Crystal	Symmetry	System	Method	Remark	Result
K7LiCa8Bi8Cl48	P1	-	HSEsol	-	mean atomic volume 31.8 Å3/atom
Mg2AlAsN4	P1	(2-30) face	DFT-r2SCAN	may be polar	surface energy σ 1.73 J/m^2
TaNb3	Fm-3m	(110) face	DFT-r2SCAN	-	electron work function 4.63 eV
tsumoite (BiTe)	-	(0001) face	r2SCAN+D4	-	electron work function 4.58 eV
Bi2TeO6	Cmce	-	DD-RSH-CAM	-	bandgap calculated with the DD-RSH-CAM functional 3.82 eV
MgSi(BO3)2	R-3	-	DFT-HSE06	-	computed VBM–CBM gap 7.80 eV
VSe2I2	C2/m	(20-1) face	r2SCAN+rVV10	perhaps lowered by a distortion	surface energy σ 0.26 J/m^2
chalcopyrite LiInSe2	-	-	DD-RSH-CAM with spin-orbit coupling	-	computed DD-RSH-CAM direct–fundamental gap difference E_g,dir − E_g 0.00 eV
Ga24MoB7N32	P1	-	DFT-r2SCAN	-	mean atomic volume 10.4 Å3/atom
ThRuAsN	P4/nmm	-	DFT-r2SCAN	-	ΔE_f -1.34 eV per atom
NaCuTe	P4/nmm	-	DFT-r2SCAN	-	density 5.26 g cm⁻³; formation energy ΔE_cp relative to the most competing phases 34 meV atom⁻¹; cohesive energy E_c 3.00 eV per atom
half-Heusler MgAuSn	-	-	r2SCAN+rVV10	-	ΔE_f -0.46 eV per atom
Ta2Co	I4/mcm	-	DFT-r2SCAN	-	bulk modulus B 237 GPa
Sc2Ti2O7	C2/m	-	r2SCANh	-	computed direct gap E_g^dir 5.31 eV; density 3.46 g cm⁻³; formation energy ΔE_cp relative to the most competing phases 10 meV atom⁻¹
SrInI3	Cmcm	neutral I vacancy, I-rich	r2SCAN+rVV10	-	ΔE_f 3.12 eV
Na2PtSb2	Cmmm	-	r2SCAN+rVV10	-	magnetization M 0.00 μ_B/atom